DFT results

initially bare Mo(110), then modified (added H: 10.7 per nm²), recoil ejection of MoH from the surface, kick along the outward normal to the group MoH as a whole with ligands that it shared with its neighbours, which has 10 Mo-Mo, 2 Mo-H and 2 H-Mo bonds to the surface and whose Mo lies 1.06 Å below the highest atom, 0.84 nm² cell at 0 K by r2SCAN → average Mo-Mo bond length to the surface before the kick 2.88 Å, average Mo-H bond length to the surface before the kick 1.98 Å, average H-Mo bond length to the surface before the kick 2.02 Å, Mo-H interatomic distance within the group, before the kick 1.91 Å, net Bader (AIM) charge on the group in the pre-recoil state -0.07 e, Bader partial charge on the recoil molybdenum atom before it is kicked 0.35 e